According to r²SCAN, an O atom (bonded to 1 Ga and 3 Zn; 3.64 Å from the defect) at an O vacancy holding one H (charge +1; as H on metal; the missing O was bonded to 1 Ga and 3 Zn; nearest metals Ga at 1.8 Å, Zn at 2.0 Å, Zn at 2.3 Å, Zn at 2.8 Å and Ga at 3.4 Å) in amorphous multicomponent oxide with In, Ga and Zn cations in a mole ratio of 1:3:6 (remark: such values missed their lab check; a learned potential made the glass; the sign means little, as η is near 1) has an oxygen-17 quadrupolar coupling C_Q of -2.03 MHz and a quadrupolar asymmetry parameter η_Q of 0.90.
According to HSE06 on r2SCAN geometries, an O atom (bonded to 3 In; to 4 In without the defect; 1.37 Å from the defect) at interstitial H (charge -1; as a hydroxyl; nearest metals Zn at 2.4 Å, In at 2.6 Å, In at 2.6 Å, In at 2.7 Å and In at 2.9 Å) in amorphous In-Zn-O with In:Zn = 5:1 (remark: such values missed their lab check; a learned potential made the glass; metals trap two of the electrons, and in HSE06 such forms are almost never as stable as charge +1; includes a lasting rearrangement of the glass) has an oxygen-17 quadrupolar coupling C_Q of 3.82 MHz.